DFT results

r2SCAN molecular dynamics run on pristine W(100), one impact of a neutral 25 eV He atom, incident along the normal, on a line that passes 0.81 Å from W at the top and 1.67 Å from W 1.5 Å below the top, slab at 0 K (remark: one trajectory, not a mean) finished: residual kinetic energy of the retained atoms when the run ends at 175 fs = 2.50 eV, potential energy change at the end of the simulation (175 fs) = 4.74 eV, energy lost to the surrounding solid (modeled as damping) by the end of the simulation at 175 fs = 0.97 eV
LDA on r2SCAN geometries run on aluminum arsenide (#216), anti-phase boundary on the (110) plane, slid off the ideal structure parallel to the fault plane, biaxially compressed by 2% in that plane (remark: not checked against measurements) finished: planar fault energy = 942 mJ/m²
r2SCAN+rVV10//rev-vdW-DF2 run on reaction ScI3* + AlCl2* → AlCl2I* + ScI2* on the Al/Sc-terminated Al3Sc(111) surface (remark: the same calculation in rev-vdW-DF2 missed its lab check; the barrier may be too low, as DFT didn't follow the whole path; a lower minimum lies just before the saddle; the top lies below the separated reactants or products) finished: E_TS − E_IS, with the reactants adsorbed separately as the initial state = 0.45 eV
HSE06 + Boltzmann transport with a constant mean free path run on V3GeC (#63), DFT-r2SCAN optimised structure, a_0 < c_0 < b_0 (remark: the same calculation in r2SCAN missed its lab check; so anisotropic that a polycrystal's value can lie far from the mean) finished: ordinary Hall coefficient R_0 at 295 K in a weak field parallel to a (negative for electron-like carriers) = -0.746 ×10⁻¹⁰ m³/C, ordinary Hall coefficient R_0 at 295 K in a weak field parallel to b (negative for electron-like carriers) = -0.012 ×10⁻¹⁰ m³/C, ordinary Hall coefficient R_0 in the low-field limit (T = 295 K, H ∥ c, negative for electrons) = -9.03 ×10⁻¹⁰ m³/C, low-field ordinary Hall constant at 295 K, averaged over field directions (positive if hole-like) = -3.26 ×10⁻¹⁰ m³/C
harmonic transition-state theory on optB88-vdW//rev-vdW-DF2 run on the reaction MoO2F* → MoOF* + O* on Mo(110) (remark: the same calculation in rev-vdW-DF2 missed its lab check on barriers) finished: log10(k_1/s⁻¹), forward step, T = 200 °C = 10.3, log10(k_1/s⁻¹), forward step, T = 300 °C = 10.7, log10(k_1/s⁻¹), forward step, T = 400 °C = 11.0, 300 °C reverse rate constant per site at unit coverages, log10(k/s⁻¹) = 7.0
r2SCAN ΔSCF on r2SCAN+rVV10 geometries run on hydroxylated (010) surface of β-Ga2O3 with OH densities of 5.8 nm⁻² (terminal) and 5.8 nm⁻² (bridging), Cl atom (in Cl3Hf; bonded to Hf; one of 2 alike) of the adsorbed product of the step O-H* + HfCl4 → O-HfCl3* + HCl, adsorbed at a surface density of 0.73 × 10¹⁴ per cm² (remark: not checked against measurements; the product may have lower forms) finished: ΔE_B(Cl 2p3/2) relative to Hf-bonded Cl in HfCl4 gas = -2.36 eV, Cl 2p3/2 initial-state shift vs. Hf-bound Cl in HfCl4(g) = -1.44 eV, final-state relaxation contribution to the Cl 2p3/2 chemical shift from chlorine bonded to hafnium in the free HfCl4 molecule = -0.92 eV
ωB97M-V/SMD//B3LYP-D4 run on second intermediate in the aqueous cleavage of the Si-O bond of Si(OH)-O at a bridgehead of the cage Si(OSiH2O)3SiH (a cluster model of SiO2) by acid hydrolysis with H3O⁺, 3 further explicit waters, etchant at 1 mol/L, associative path; at this point: adduct finished: Wiberg bond order between the central Si and the leaving O = 0.37, net atomic charge of the silicon centre from intrinsic atomic orbitals = 1.89 e, IAO charge q(O) of the leaving atom = -0.84 e
harmonic transition-state theory on RPBE//rev-vdW-DF2 run on conversion of Al(CH3CH(CH2)CH3)2 and TaF5 into Al(CH3CH(CH2)CH3)2F and TaF4 (all adsorbed) on the aluminum-terminated (110) face of Al3Ta finished: log10 of the forward rate constant in s⁻¹ at 200 °C, per site at unit coverages = 11.9, log10 of the forward rate constant in s⁻¹ at 300 °C, per site at unit coverages = 12.0, log10 of the forward rate constant in s⁻¹ at 400 °C, per site at unit coverages = 12.1, 300 °C reverse rate constant per site at unit coverages, log10(k/s⁻¹) = 4.3
ωB97M-V/SMD//B3LYP-D4 run on splitting of the germanium–hydrogen bond of Ge(SiH3)3–H (a cluster mimicking SiGe) by the HF2⁻ anion in water, 3 extra explicit H2O, [etchant] = 1 M, direct route, no adduct (remark: this method missed its lab check; the change with temperature is unreliable; ωB97M-V's barriers for Ge and SiGe are far above those from measured etch rates) finished: ΔG‡(80 °C, largest rise from reactants or any earlier minimum) = 148.4 kJ mol⁻¹, common logarithm of the transition-state theory (TST) rate per bond per second in 1 molar etchant at 80 °C = -9.1
r2SCAN meta-GGA run on amorphous In-Ga oxide (In:Ga = 1:2), O atom (bonded to 2 In and 2 Ga; 3.03 Å from the defect) at an O vacancy (charge 0; the missing O was bonded to 2 In and 2 Ga; nearest metals Ga at 1.8 Å, In at 1.8 Å, Ga at 2.2 Å, In at 2.8 Å and Ga at 3.5 Å) (remark: such values missed their lab check; a learned potential made the glass; includes a lasting rearrangement of the glass) finished: ¹⁷O quadrupole coupling C_Q (eQV_zz/h) = -3.42 MHz, η (EFG) = 0.43
ωB97M-V without VV10//ωB97X-D3(BJ) run on gaseous GaCl(NMe2)2, name: chlorobis(dimethylamido)gallium (remark: not checked against measurements) finished: mean static electronic polarizability ⟨α⟩ = 16.6 Å³
r2SCAN (VASP) run on boron arsenide (#216), Sn substituting for B at the (111) coherent twin boundary, rotational twin, charge state +1 (remark: not checked against measurements; uncertain by about 0.005 eV from the potential step across the fault) finished: dopant segregation energy at the site closest to the fault plane, taken from the side of the polar fault with the lower dopant energy, negative values meaning segregation is favored = -0.139 eV
HSE06 on r2SCAN geometries run on Cu atom inserted into amorphous SiBCN containing 8% H, E_F at midgap (remark: not checked against measurements; the glass is a bond-switching model; no lower charge was tried; the guest binds to a flaw of the glass in some cells) finished: equilibrium charge state = -1 e
PBEsol ΔSCF on r2SCAN geometries run on zinc oxide, vacancy–sodium complex (V_O–Na_Zn), charge -1, atom: Na with 3 O at 2.16 to 2.18 Å, part of the defect (remark: such values missed their lab check, which had only other elements) finished: Na 1s binding energy minus that of sodium substituting for zinc in charge state -1 = 0.44 eV
r2SCAN+rVV10 run on an Al dangling bond (backed by three N) near the interface of Si3N4 on the polar faces of Al0.25Ga0.75N, 0.7 Å into the Al0.25Ga0.75N from interface 1, the metal face, (0001), of Al0.25Ga0.75N against Si3N4, total charge 0, reaction: Al-H + H′2 → Al-H′ + HH′ (remark: one path at one site in one model; not checked against measurements) finished: energy of the reaction's starting structure, taking the isolated uncharged passivated site plus H2 in vacuum as zero = 0.67 eV, E_FS relative to isolated neutral passivated site + H2(g) = 0.67 eV
r2SCAN with semicore states run on low-density a-InGaZnO4 model with ρ = 4.75 g·cm⁻³, O atom (bonded to 3 Ga at 1.89 to 1.92 Å), pristine, quenched model 8 (remark: such values missed their lab check; a learned potential made the glass) finished: ¹⁷O quadrupole coupling C_Q (eQV_zz/h) = 6.30 MHz
PBEsol on rescaled r2SCAN geometries run on MoP (P-6m2), free-standing 0.81 nm diameter [10-10] nanowire, 20 atoms per repeat, as Mo10P10 (remark: partly reconstructed from the ideal cut) finished: electronic DOS per atom at the Fermi energy (smearing applied, Fermi energy in the bandgap) = 0.341 states/(eV atom)
ωB97X-D3(BJ) run on gaseous SnOBr2⁺, doublet, cation of: dibromooxotin finished: Sn–O distance = 1.935 angstrom, center–ligand internuclear distance R(Sn–Br) = 2.351 angstrom, Br–Sn–Br angle = 127 °, ∠Br–Sn–O = 116 °
r2SCAN meta-GGA run on amorphous In-Ga-Zn oxide (In:Ga:Zn = 1:3:6), Zn atom (bonded to 5 O at 1.97 to 2.43 Å), defect-free, quenched sample 4 (remark: such values missed their lab check; a learned potential made the glass) finished: QCC C_Q for Zn-67 = 19.0 MHz, η (EFG) = 0.53
r2SCAN+rVV10 run on perovskite (SrTiO3)_8 containing 2 substitutional Ba at Sr positions, space group Cm, single quasi-random configuration, relaxed stress-free cell (remark: not checked against measurements) finished: average Ba bond length = 2.814 angstrom, shortest Ba–X bond (X = any bonded atom) = 2.778 angstrom, Ba effective coordination number = 12.0, maximum atomic displacement of Ba relative to its ideal position = 0.05 angstrom, average Sr bond length = 2.757 angstrom, shortest Sr–X bond (X = any bonded atom) = 2.674 angstrom
HSE06 hybrid DFT run on CuAu-I GaAlAs2, boron in an interstitial position (B_i), ordered alloy (remark: a lower state may be missing; a further charge may be stable; this method missed its lab check) finished: maximum stable charge state = 1 e, minimum stable charge q_min = -1 e
r2SCAN meta-GGA run on hafnon (hafnium silicate), hydrogen–silicon complex (H_i–Si_Hf), charge -1, C1 symmetry, atom: the defect's H, with 1 Si as neighbours finished: highest local vibrational mode (LVM) frequency with only this atom allowed to move = 2682 1/cm, Einstein-oscillator wavenumber ν̃_E for one atom vibrating along its second-stiffest axis in an otherwise rigid lattice = 894 1/cm, single-atom vibrational frequency in the softest direction with all other atoms frozen = 854 1/cm
RPBE run on Mn at the coincidence-lattice interface between Cu(111) and Si-terminated 3C-SiC(111), area per solute 0.72 nm², supercell with 13:9 surface cells, rotation angle 13.9°, in-plane strains in SiC of -1.4% and -1.4% (remark: not checked against measurements; an idealized interface, with no sites tried inside the SiC) finished: energy change on moving the solute from a substitutional site in bulk Cu to the most stable segregation site = -0.30 eV
HSE06//r2SCAN+rVV10 run on initially bare α-Al2O3(0001), after replacing 2.9 O per nm² by 2 Cl each, 1.37 nm² cell finished: E_HOMO of the slab (vs. vacuum level) = -8.71 eV, lowest unoccupied state of the slab, referenced to the vacuum level = -3.85 eV